Computed values

hybrid DFT (HSE06) run on rhombohedral InAl5N4As2 [R3], biaxial ε_∥ = +2.4%, (0001) plane finished: calculated bandgap energy = 1.6 eV